DFT results

## cubic NaPrTe2 (sodium praseodymium telluride) (Fd-3m, cubic), sodium antisite on the praseodymium site, Δμ at the growth limit of lowest defect ΔH_f
r2SCAN+rVV10 with HSE06 band edges results
remark: further charges may be stable
formation energy with Fermi level in mid gap: 0.49 eV